Computed values

Q: What does PBEsol give for tetragonal TiPbO3 (-1.5% (110) biaxial strain) (remark: without LO-TO splitting)?
A: The top optical phonon is 633 cm⁻¹.
Experiment gives unstrained TiPbO3 (tetragonal, P4mm) a highest zone-centre phonon of 794 cm⁻¹ (single crystal, A1(LO3) mode, Raman).

Task: estimate the PBEsol result for monoclinic SnSiS2Se2 (space group #5) (+3% (001) biaxial strain).
Answer: energy relative to the unstrained cell 5.179 meV/atom and mean in-plane stress, positive in tension 1.020 GPa

Q: What does PBEsol give for monoclinic Zn3CuO4 (space group #8)?
A: The mean distance from the Cu site to its 4 nearest neighbours is 1.967 Å.

Q: What does PBE give for monoclinic Mo2S3 (space group #11) (-1.2% (100) biaxial strain)?
A: The longest distance from Mo to its first shell of neighbours is 2.838 Å and the strain normal to the (100) plane is 0.793 %.